Calculations on MgAg2SiSe4 (I-42m, No. 121) (+3% uniaxial strain along [001]) with HSE06 yield an avg. transverse strain εT of -1.136 %. Calculations on ScO2 (P-1, No. 2) (+3% uniaxial strain along [001], other dimensions held) with r2SCAN yield a lowest zone-center optical phonon frequency (negative if imaginary) of 69.26 cm-1. With r2SCAN, we obtain for YAlCO (R-3m) (remark: without LO-TO splitting) a highest-frequency Γ mode without LO–TO splitting of 771 cm-1. Calculations on Ru2Ga3 (I4/mmm, No. 139) with rev-vdW-DF2 yield an atomic volume of 14.0 Å³ per atom. With rVV10, we obtain for Pb4S3SeTe4 (P3m1, No. 156) an electronic DOS in a window of about ±0.4 eV centered on the Fermi energy of 0.850 states/eV per atom. Calculations on CaO2 (C2/c, No. 15) (-1.5% biaxial strain in the (001) plane) with PET-OMat-S (machine-learned potential) yield an energy difference ΔE with respect to the unstrained lattice of 3.446 meV atom⁻¹ and an average in-plane normal stress (+ tensile, − compressive) of -2.942 GPa. With MACE-MPA-0 (machine-learned potential), we obtain for NbCoGa2 (P4/mmm, No. 123) (remark: without LO-TO splitting) a highest-frequency Γ mode without LO–TO splitting of 229 cm-1. With PBEsol, we obtain for Al5P4Sb (Imm2, No. 44) a lowest zone-center optical phonon frequency (negative if imaginary) of 65.70 cm-1.